DFT results

At the mBJ level, rutile O2Ti (+2.25% shear strain between [100] and [001]) (remark: doubtful) shows a conduction-band effective mass of 0.85 m0. In the lab, unstrained O2Ti (anatase, I41/amd) shows an electron mass of 1 m_e (single crystal).
According to r²SCAN, LaLiO7V2 [I-4m2, no. 119] (+3% uniaxial strain along [110], other dimensions held) has a conduction-band effective mass of 0.50 m0.
At the PBEsol level, AlInN3Y [C2/m, no. 12] shows a conduction-band effective mass of 0.17 m0.
At the PBEsol level, Ge3Hf3N8 [Pm, no. 6] shows a conduction-band effective mass of 0.44 m0.
According to PW91, Na3O4Sb [P-43n, no. 218] (+2% biaxial strain in the (111) plane, other dimensions held) has a conduction-band effective mass of 0.44 m0.
At the MS2 level, ordered In0.125Al0.875N [P3m1, no. 156] shows a conduction-band effective mass of 0.47 m0.
According to PBE, ferroelectric LiNbO3 [R3c] (+2.4% biaxial strain in the (10-10) plane) (remark: doubtful) has a conduction-band effective mass of 1.08 m0.
At the r2SCAN+D3(BJ) level, O6Sn5Zn [Pmm2, no. 25] (remark: doubtful: the gap is so narrow that the bands may be inverted) shows a conduction-band effective mass of 0.41 m0.
According to LDA, SrYGaO4 [I4mm] (at 8 GPa) has a conduction-band effective mass of 0.56 m0.
According to PBEsol, MoSSeTe2W [P3m1, no. 156] (remark: doubtful) has a conduction-band effective mass of 0.53 m0.
At the GFN1-xTB (tight binding) level, C6PbSi5 [P3m1, no. 156] shows a conduction-band effective mass of 0.75 m0.
According to TPSS, HLiNb2O6 [R3, no. 146] (at 1.5 GPa) (remark: doubtful: the k-points may have missed a band edge, or a crossing of bands) has a conduction-band effective mass of 1.71 m0.
At the PBE level, AlPPt2Ti2 [R3m, no. 160] shows a conduction-band effective mass of 0.56 m0.
According to PBE+D3(BJ), GaIn3SSe3 [P3m1, no. 156] has a conduction-band effective mass of 0.09 m0.
At the PBEsol level, BiRbS2 [R-3m, no. 166] shows a conduction-band effective mass of 0.23 m0.
According to MS2, CGe2OS [Cc, no. 9] (+1.5% biaxial strain in the (001) plane) has a conduction-band effective mass of 0.35 m0.
At the r2SCAN+D3(BJ) level, Ca2F6Sr [I4/mmm, no. 139] (+2% biaxial strain in the (001) plane, other dimensions held) shows a conduction-band effective mass of 0.58 m0.
At the r2SCAN+rVV10 level, BiO6Sr2Ta [Amm2, no. 38] shows a conduction-band effective mass of 0.87 m0.
At the r2SCAN+D3(BJ) level, CGe [P3m1, no. 156] (-4.5% biaxial strain in the (0001) plane) shows a conduction-band effective mass of 0.64 m0.
At the PBEsol level, Ag2Nb8O21 [C2/m, no. 12] shows a conduction-band effective mass of 1.47 m0.
At the PBE level, O3SiZn [Imm2, no. 44] (-3% uniaxial strain along [010], other dimensions held) shows a conduction-band effective mass of 0.33 m0.
At the r2SCAN+rVV10 level, AlB3N4 [C2/m, no. 12] (-1% biaxial strain in the (001) plane) (remark: doubtful: the cell may not be fully relaxed) shows a conduction-band effective mass of 0.97 m0.
At the LDA level, Tl3AsSe2S [Cm] (+1.6% uniaxial strain along [001]) (remark: doubtful: the gap is so narrow that the bands may be inverted) shows a conduction-band effective mass of 0.31 m0.
At the WC level, Cl6LiLuRb2 [R-3m, no. 166] (on the lattice of Cs2LiLuCl6) shows a conduction-band effective mass of 1.01 m0.